Calculations on the high-k/metal gate stack of TiC, 1.8 nm HfO2 and 0.7 nm interfacial SiO2 whose cap plane contains 1 Si, oxygen plane 2 N and contact plane 4 Hf with PBE yield a threshold voltage of -0.366 V, an effective work function of 3.84 eV and a work of separation of 7.82 J/m².

Calculations on the TiN electrode on 2.4-nm-thick HfO2 and 0.7-nm-thick SiO2 with a capping plane containing 1 Sc, a contact plane containing 4 W and a second plane containing 2 O with drift-diffusion with the PBEsol/HSE06 barrier yield a threshold voltage of 0.277 V and a channel charge of 5.74 10¹²/cm².